Relaxed structures from a DFT study of the Se vacancy at the Se core of the 30° Shockley partial in ZnSe (F-43m)

They can include metastable forms and reference structures, such as a clean host or a free molecule. Learned potentials proposed many of the starting structures, and made any amorphous part.

The defect in the dipole's cell (Se287Zn288), relaxed in r2SCAN:
575
Lattice="21.4935 -19.6491 0.9503 20.2659 19.6491 -1.1305 0 0 16.0278" pbc="T T T"
Se 11.005 9.355 -0.529
Zn 27.237 10.281 -0.527
Se 27.235 12.709 -0.495
Se 15.68 6.099 -0.373
Zn 24.954 6.982 -0.414
Se 17.984 9.377 -0.377
Se 24.939 9.421 -0.434
Zn 13.326 10.167 -0.433
Zn 20.299 10.204 -0.377
Se 13.354 12.647 -0.433
Se 20.315 12.657 -0.358
Zn 15.685 13.455 -0.364
Zn 22.634 13.493 -0.394
Zn 22.718 3.684 -0.266
Se 22.664 6.131 -0.349
Zn 17.992 6.917 -0.341
Se 22.67 15.938 -0.331
Zn 18.083 16.755 -0.274
Se 20.433 2.849 -0.241
Se 18.313 -0.422 -0.057
Se 25.246 -0.429 -0.067
Zn 20.595 0.4 -0.078
Zn 27.49 0.463 -0.095
Zn 13.634 0.36 -0.019
Se 16.152 -3.692 0.15
Se 23.117 -3.692 0.097
Zn 18.441 -2.87 0.087
Zn 25.425 -2.89 0.124
Se 11.366 -0.446 0.069
Se 30.204 -3.635 0.233
Se 13.908 -6.956 0.331
Se 27.865 -6.965 0.254
Zn 30.185 -6.144 0.328
Zn 11.52 -2.852 0.267
Zn 9.267 -6.067 0.563
Zn 32.556 -2.918 0.572
Se 37.235 -3.725 0.658
Se 9.231 -3.64 0.662
Zn 4.723 -2.86 0.722
Se 39.708 -0.432 0.805
Se 4.905 -0.429 0.884
Se 32.772 -0.418 0.852
Zn 37.43 0.412 0.854
Zn 2.629 0.407 0.98
Se 37.593 2.862 1.055
Zn 5.199 3.571 1.245
Zn 33.084 3.804 1.199
Zn 9.114 -0.009 1.337
Se 33.063 6.22 1.267
Zn 30.744 0.671 1.401
Se 9.764 2.576 1.441
Se 30.756 3.037 1.449
Zn 7.523 6.868 1.409
Se 12.144 5.988 1.544
Zn 28.41 7.046 1.454
Se 28.405 9.47 1.463
Zn 26.114 13.584 1.516
Zn 12.107 3.456 1.605
Se 26.132 6.164 1.585
Zn 14.456 6.852 1.616
Se 14.484 9.337 1.576
Se 21.475 9.402 1.623
Zn 16.804 10.168 1.623
Zn 23.782 10.254 1.575
Se 16.837 12.637 1.638
Se 23.801 12.699 1.598
Se 16.943 2.844 1.731
Se 23.898 2.855 1.746
Zn 19.241 3.664 1.749
Zn 26.158 3.729 1.66
Se 19.185 6.119 1.666
Zn 21.488 6.951 1.652
Zn 19.162 13.467 1.65
Se 19.218 15.925 1.718
Zn 21.553 16.761 1.69
Se 21.78 -0.426 1.939
Se 28.711 -0.411 1.935
Zn 17.113 0.394 1.928
Zn 24.059 0.41 1.918
Se 14.839 -0.431 1.986
Se 24.296 -16.789 2.111
Zn 19.659 -15.954 2.132
Se 19.625 -3.688 2.099
Se 26.639 -3.685 2.149
Zn 14.955 -2.872 2.141
Zn 21.925 -2.878 2.087
Se 19.707 -13.501 2.207
Zn 22.036 -12.688 2.195
Se 22.045 -10.228 2.213
Zn 17.415 -9.391 2.247
Zn 24.371 -9.43 2.234
Se 24.357 -6.962 2.195
Se 17.381 -6.949 2.227
Zn 26.676 -6.164 2.241
Zn 19.688 -6.138 2.18
Zn 28.961 -2.902 2.192
Se 26.684 -13.582 2.251
Zn 15.124 -12.637 2.289
Se 29.021 -10.287 2.325
Se 15.101 -10.206 2.324
Zn 12.738 -6.112 2.335
Se 12.678 -3.694 2.282
Zn 31.337 -9.462 2.406
Se 31.353 -6.967 2.351
Zn 10.448 -9.346 2.479
Se 10.428 -6.919 2.53
Zn 33.688 -6.189 2.514
Se 33.735 -3.704 2.578
Zn 8.073 -2.286 2.551
Se 5.89 -3.626 2.708
Zn 36.091 -2.906 2.664
Zn 6.614 0.011 2.743
Se 36.241 -0.436 2.841
Zn 40.895 0.41 2.815
Se 1.416 -0.433 2.939
Zn 33.998 0.465 2.878
Zn 36.486 3.717 3.071
Se 6.391 2.63 3.193
Se 34.155 2.893 3.18
Zn 31.906 7.047 3.287
Zn 8.689 3.518 3.409
Se 8.685 6.023 3.421
Se 29.589 6.243 3.443
Zn 29.553 3.835 3.468
Zn 10.999 6.862 3.521
Se 11.007 9.355 3.471
Zn 27.238 10.292 3.474
Se 27.228 12.723 3.508
Se 13.408 2.798 3.646
Se 15.679 6.093 3.63
Zn 24.955 6.986 3.591
Se 17.986 9.376 3.628
Se 24.941 9.426 3.571
Zn 13.327 10.169 3.567
Zn 20.301 10.206 3.627
Se 13.355 12.649 3.57
Se 20.32 12.66 3.647
Zn 15.686 13.456 3.64
Zn 22.64 13.5 3.61
Se 27.335 2.89 3.668
Zn 15.712 3.626 3.708
Zn 22.719 3.686 3.74
Se 22.665 6.133 3.657
Zn 17.991 6.915 3.66
Se 22.686 15.946 3.681
Zn 18.083 16.754 3.728
Se 11.243 -0.464 3.812
Se 20.434 2.849 3.765
Se 18.307 -0.422 3.94
Se 25.246 -0.43 3.94
Zn 13.512 0.33 3.927
Zn 20.592 0.401 3.925
Zn 27.489 0.464 3.912
Se 20.795 -16.786 4.124
Zn 23.141 -15.974 4.111
Se 16.143 -3.687 4.149
Se 23.119 -3.693 4.104
Zn 18.434 -2.87 4.091
Zn 25.426 -2.891 4.131
Se 23.185 -13.511 4.191
Zn 18.57 -12.669 4.218
Zn 25.527 -12.72 4.227
Se 18.568 -10.221 4.245
Se 25.536 -10.246 4.241
Zn 20.886 -9.41 4.216
Se 20.861 -6.955 4.188
Zn 23.176 -6.154 4.19
Zn 16.207 -6.126 4.231
Se 30.205 -3.634 4.24
Se 16.247 -13.49 4.28
Zn 13.938 -9.378 4.334
Zn 27.862 -9.444 4.308
Se 27.865 -6.958 4.259
Se 13.906 -6.949 4.327
Zn 30.187 -6.141 4.334
Zn 11.489 -2.807 4.289
Se 11.618 -10.177 4.459
Zn 9.233 -5.987 4.496
Se 9.155 -3.545 4.495
Zn 32.557 -2.917 4.579
Se 37.235 -3.724 4.662
Zn 4.743 -2.846 4.736
Se 4.992 -0.415 4.752
Se 39.707 -0.432 4.8
Se 32.771 -0.417 4.859
Zn 2.687 0.393 4.895
Zn 37.429 0.414 4.856
Se 37.595 2.862 5.061
Zn 5.195 3.585 5.14
Zn 33.084 3.805 5.205
Se 33.062 6.222 5.271
Zn 30.743 0.672 5.407
Zn 7.517 6.891 5.389
Se 9.915 2.789 5.485
Se 30.755 3.038 5.454
Zn 28.41 7.047 5.458
Se 28.403 9.471 5.464
Zn 26.083 13.524 5.534
Zn 12.215 3.62 5.618
Se 12.192 6.096 5.554
Se 26.132 6.163 5.59
Zn 14.506 6.905 5.624
Se 14.503 9.376 5.582
Se 21.465 9.392 5.629
Zn 16.822 10.189 5.628
Zn 23.772 10.232 5.583
Se 16.845 12.654 5.643
Se 23.774 12.673 5.61
Se 16.937 2.844 5.733
Zn 26.158 3.728 5.666
Se 19.18 6.115 5.672
Zn 21.483 6.943 5.658
Zn 19.17 13.479 5.654
Se 19.221 15.936 5.722
Zn 21.552 16.782 5.691
Zn 10.293 0.317 5.846
Se 23.897 2.854 5.751
Zn 19.236 3.66 5.753
Se 14.803 -0.423 5.94
Se 21.777 -0.426 5.942
Se 28.71 -0.411 5.941
Zn 17.088 0.391 5.91
Zn 24.057 0.409 5.924
Se 24.306 -16.798 6.097
Zn 19.661 -15.954 6.135
Se 19.621 -3.687 6.103
Zn 14.946 -2.861 6.139
Zn 21.922 -2.879 6.092
Se 26.684 -13.57 6.213
Se 19.709 -13.501 6.213
Zn 22.038 -12.687 6.194
Se 22.047 -10.228 6.219
Zn 24.373 -9.43 6.238
Se 24.358 -6.962 6.203
Se 17.378 -6.948 6.231
Zn 19.686 -6.137 6.187
Se 26.64 -3.685 6.157
Zn 28.961 -2.901 6.2
Zn 15.122 -12.634 6.294
Se 29.021 -10.27 6.322
Se 15.098 -10.202 6.328
Zn 17.413 -9.39 6.252
Zn 26.677 -6.165 6.25
Zn 12.725 -6.123 6.329
Se 12.666 -3.699 6.261
Zn 31.342 -9.46 6.41
Se 31.355 -6.964 6.357
Zn 10.44 -9.33 6.461
Se 10.403 -6.899 6.474
Zn 33.69 -6.188 6.519
Se 33.737 -3.702 6.584
Zn 8.151 -2.837 6.633
Se 5.837 -3.698 6.734
Zn 36.093 -2.905 6.669
Se 36.242 -0.435 6.845
Zn 5.979 0.429 6.846
Zn 40.909 0.409 6.797
Se 1.441 -0.411 6.896
Se 8.216 -0.423 6.912
Zn 33.998 0.467 6.884
Zn 36.485 3.719 7.075
Se 6.295 2.868 7.208
Se 34.154 2.896 7.186
Zn 31.903 7.053 7.288
Zn 8.678 3.626 7.409
Se 8.672 6.104 7.42
Se 29.588 6.242 7.448
Zn 29.553 3.834 7.474
Zn 11.004 6.887 7.544
Se 11.011 9.377 7.484
Zn 27.234 10.264 7.485
Se 27.232 12.689 7.52
Se 15.693 6.114 7.643
Zn 24.952 6.974 7.598
Se 17.988 9.384 7.636
Se 24.935 9.411 7.579
Zn 13.333 10.18 7.578
Zn 20.302 10.207 7.636
Se 13.358 12.658 7.579
Zn 15.69 13.462 7.647
Zn 22.628 13.498 7.621
Se 13.451 2.837 7.659
Se 27.334 2.889 7.675
Zn 15.752 3.653 7.728
Zn 22.716 3.68 7.746
Se 22.661 6.126 7.663
Zn 18.003 6.925 7.672
Se 20.312 12.66 7.656
Se 22.661 15.944 7.688
Zn 18.084 16.761 7.733
Se 20.43 2.847 7.77
Se 18.295 -0.42 7.931
Se 25.244 -0.43 7.946
Zn 20.582 0.398 7.925
Zn 27.488 0.463 7.919
Se 11.454 -0.449 7.964
Zn 13.702 0.398 7.981
Se 20.799 -16.785 8.124
Zn 23.146 -15.971 8.102
Se 16.135 -3.684 8.145
Se 23.116 -3.692 8.11
Zn 18.428 -2.867 8.092
Zn 25.425 -2.891 8.138
Se 23.191 -13.51 8.189
Zn 18.57 -12.668 8.223
Zn 25.535 -12.729 8.214
Se 25.54 -10.25 8.241
Zn 20.885 -9.409 8.221
Se 20.859 -6.954 8.194
Zn 23.174 -6.153 8.196
Zn 16.198 -6.125 8.231
Se 30.206 -3.633 8.247
Se 16.246 -13.488 8.286
Se 18.566 -10.219 8.251
Zn 27.867 -9.45 8.32
Zn 13.931 -9.378 8.338
Se 27.867 -6.961 8.267
Se 13.895 -6.947 8.326
Zn 30.188 -6.141 8.341
Zn 11.53 -2.861 8.287
Se 11.608 -10.17 8.45
Zn 9.281 -6.136 8.538
Se 9.259 -3.721 8.607
Zn 32.558 -2.916 8.586
Se 37.237 -3.719 8.669
Zn 4.718 -2.857 8.749
Se 4.812 -0.408 8.845
Se 39.717 -0.426 8.794
Se 32.774 -0.416 8.867
Zn 2.548 0.419 8.948
Zn 37.436 0.414 8.857
Zn 9.385 0.293 9.086
Se 37.594 2.863 9.064
Zn 5.131 3.668 9.209
Zn 33.083 3.81 9.211
Se 33.058 6.228 9.276
Zn 30.745 0.672 9.414
Se 9.823 2.763 9.414
Zn 7.525 6.887 9.435
Se 30.755 3.039 9.462
Zn 28.408 7.033 9.467
Se 28.404 9.454 9.474
Zn 26.08 13.508 9.537
Zn 12.176 3.537 9.625
Se 12.168 6.045 9.561
Se 26.129 6.155 9.598
Zn 14.48 6.883 9.633
Se 14.493 9.361 9.59
Se 21.464 9.39 9.637
Zn 16.812 10.18 9.637
Zn 23.77 10.226 9.59
Se 23.769 12.666 9.615
Se 16.954 2.847 9.749
Zn 26.155 3.721 9.674
Se 19.186 6.118 9.682
Zn 21.487 6.942 9.666
Se 16.837 12.647 9.652
Zn 19.16 13.474 9.664
Se 19.207 15.931 9.732
Zn 21.536 16.773 9.704
Se 23.894 2.85 9.759
Zn 19.248 3.665 9.766
Se 21.77 -0.427 9.946
Se 28.711 -0.41 9.948
Zn 17.135 0.396 9.936
Zn 24.051 0.405 9.929
Se 14.865 -0.423 9.994
Se 24.263 -16.777 10.119
Zn 19.66 -15.952 10.134
Se 19.615 -3.686 10.106
Zn 14.96 -2.866 10.15
Zn 21.918 -2.88 10.098
Se 19.711 -13.5 10.215
Se 26.669 -13.513 10.244
Zn 22.041 -12.687 10.196
Se 22.048 -10.228 10.223
Zn 24.374 -9.43 10.239
Se 24.358 -6.961 10.207
Se 17.371 -6.945 10.235
Zn 19.681 -6.136 10.192
Se 26.64 -3.685 10.163
Zn 28.962 -2.901 10.207
Zn 15.121 -12.633 10.301
Se 29.023 -10.27 10.342
Se 15.093 -10.2 10.333
Zn 17.41 -9.388 10.258
Zn 26.678 -6.164 10.256
Zn 12.736 -6.122 10.343
Se 12.686 -3.702 10.292
Zn 31.341 -9.45 10.423
Se 31.356 -6.957 10.366
Zn 10.453 -9.376 10.486
Se 10.435 -6.955 10.528
Zn 33.691 -6.183 10.528
Se 33.738 -3.699 10.592
Zn 8.122 -2.824 10.628
Se 5.822 -3.715 10.733
Zn 36.094 -2.901 10.677
Zn 40.866 0.413 10.823
Se 1.385 -0.418 10.946
Se 36.25 -0.431 10.852
Zn 6.015 0.366 10.859
Zn 34.004 0.468 10.89
Se 8.22 -0.471 11.002
Zn 36.488 3.719 11.082
Se 6.269 2.833 11.214
Se 34.156 2.897 11.191
Zn 31.906 7.043 11.304
Zn 8.669 3.485 11.439
Se 8.678 6.018 11.441
Zn 29.553 3.831 11.483
Se 29.588 6.239 11.459
Zn 10.989 6.867 11.543
Se 11.005 9.361 11.488
Zn 27.235 10.258 11.491
Se 27.233 12.681 11.523
Se 15.686 6.102 11.646
Zn 24.953 6.971 11.607
Se 17.985 9.378 11.643
Se 24.935 9.408 11.586
Zn 13.326 10.172 11.585
Zn 20.298 10.204 11.643
Se 13.354 12.652 11.586
Zn 22.626 13.494 11.627
Se 13.43 2.799 11.664
Se 27.334 2.887 11.683
Zn 15.722 3.636 11.726
Se 22.662 6.126 11.672
Zn 17.996 6.919 11.677
Se 20.31 12.657 11.662
Zn 15.685 13.459 11.656
Se 22.661 15.941 11.695
Zn 18.079 16.759 11.746
Se 20.434 2.847 11.783
Zn 22.718 3.68 11.756
Zn 20.594 0.398 11.941
Zn 27.487 0.461 11.925
Se 11.414 -0.493 11.952
Se 18.31 -0.42 11.961
Se 25.242 -0.431 11.952
Zn 13.631 0.325 12.005
Se 20.776 -16.782 12.137
Zn 23.115 -15.957 12.123
Se 23.115 -3.695 12.115
Zn 18.434 -2.869 12.105
Zn 25.423 -2.892 12.144
Se 23.18 -13.498 12.204
Zn 18.573 -12.669 12.229
Zn 25.516 -12.697 12.244
Zn 20.887 -9.411 12.228
Se 20.859 -6.955 12.198
Zn 23.175 -6.158 12.203
Zn 16.202 -6.125 12.245
Se 16.142 -3.685 12.163
Se 16.248 -13.488 12.291
Se 18.567 -10.22 12.256
Se 25.534 -10.228 12.257
Zn 13.934 -9.38 12.35
Zn 27.867 -9.442 12.332
Se 13.9 -6.951 12.343
Se 27.867 -6.955 12.276
Se 30.206 -3.631 12.255
Zn 11.548 -2.836 12.34
Zn 30.188 -6.138 12.351
Se 11.614 -10.182 12.482
Zn 9.279 -6.13 12.559
Se 9.261 -3.723 12.612
Zn 32.559 -2.915 12.594
Se 37.232 -3.722 12.678
Zn 4.72 -2.863 12.756
Se 39.71 -0.428 12.827
Se 4.806 -0.416 12.867
Se 32.776 -0.415 12.872
Zn 37.431 0.414 12.875
Zn 2.546 0.418 12.97
Se 37.592 2.864 13.076
Zn 5.116 3.668 13.202
Zn 33.085 3.804 13.219
Se 33.063 6.221 13.288
Zn 30.745 0.67 13.421
Zn 7.527 6.873 13.421
Se 9.898 2.743 13.496
Se 30.756 3.036 13.47
Zn 28.409 7.039 13.477
Se 28.403 9.461 13.487
Zn 26.084 13.51 13.535
Zn 12.194 3.596 13.62
Se 12.182 6.079 13.566
Se 26.131 6.159 13.607
Zn 14.495 6.895 13.637
Se 14.498 9.369 13.597
Se 21.463 9.39 13.644
Zn 16.816 10.185 13.644
Zn 23.77 10.227 13.595
Se 23.773 12.667 13.619
Zn 26.158 3.725 13.683
Se 19.179 6.115 13.689
Zn 21.482 6.941 13.673
Se 16.84 12.65 13.659
Zn 19.164 13.475 13.672
Se 19.213 15.933 13.74
Zn 21.543 16.777 13.712
Se 16.938 2.844 13.755
Se 23.897 2.852 13.768
Zn 19.236 3.661 13.772
Zn 10.303 0.265 13.922
Zn 24.058 0.407 13.939
Se 14.855 -0.433 14.021
Se 21.779 -0.427 13.959
Se 28.711 -0.41 13.955
Zn 17.124 0.395 13.956
Se 24.251 -16.777 14.124
Se 19.621 -3.688 14.117
Zn 21.922 -2.88 14.106
Zn 19.657 -15.952 14.155
Se 19.709 -13.499 14.228
Zn 22.039 -12.686 14.217
Se 22.046 -10.227 14.235
Se 24.357 -6.962 14.219
Se 17.378 -6.949 14.244
Zn 19.685 -6.138 14.199
Se 26.639 -3.685 14.17
Zn 14.971 -2.869 14.173
Zn 28.96 -2.901 14.214
Se 26.664 -13.516 14.25
Zn 15.123 -12.635 14.308
Se 29.023 -10.282 14.344
Se 15.097 -10.203 14.343
Zn 17.413 -9.391 14.265
Zn 24.373 -9.432 14.263
Zn 26.676 -6.164 14.266
Se 12.702 -3.724 14.316
Zn 31.34 -9.463 14.43
Se 31.354 -6.967 14.374
Zn 12.737 -6.142 14.364
Zn 10.448 -9.358 14.506
Zn 33.689 -6.189 14.536
Se 10.423 -6.933 14.563
Se 33.736 -3.704 14.6
Zn 8.158 -2.871 14.649
Se 5.837 -3.714 14.732
Zn 36.092 -2.906 14.687
Zn 40.893 0.409 14.846
Se 36.244 -0.436 14.864
Zn 5.965 0.413 14.869
Zn 34 0.465 14.9
Se 8.194 -0.461 14.975
Se 1.418 -0.417 14.986
Zn 36.485 3.717 15.092
Se 6.278 2.85 15.2
Se 34.155 2.893 15.201
Zn 31.907 7.045 15.311
Se 8.673 6.039 15.445
Zn 8.677 3.532 15.454
Zn 29.555 3.833 15.49
Se 29.589 6.241 15.467
Zn 10.992 6.859 15.559
Se 13.419 2.808 15.67
Se 27.336 2.89 15.691
Zn 15.721 3.635 15.74
Zn 23.135 -15.967 16.147
Se 20.79 -16.784 16.15
Se 23.186 -13.507 16.219
Zn 18.57 -12.669 16.239
Zn 20.885 -9.41 16.238
Se 20.86 -6.955 16.207
Zn 23.174 -6.153 16.212
Se 16.247 -13.489 16.3
Zn 25.533 -12.735 16.276
Se 25.538 -10.255 16.272
Se 18.567 -10.22 16.265
Zn 27.865 -9.455 16.336
Zn 16.208 -6.131 16.253
Zn 13.938 -9.384 16.361
Se 11.617 -10.18 16.49
